Simulation summary

crystal & symmetry & system & theory & remark & result \\
\hline
AuAl & P-6m2 & Sn substituting for Al, 1 in 12 & PBEsol+D3(BJ) & doubtful: it includes the strain energy of another functional's geometry & substitution energy 0.7 eV \\
CdHg2Se3 & Cc & (010) surface, 19.5 Å film & HSE06 hybrid DFT & - & ionization energy 5.8 eV \\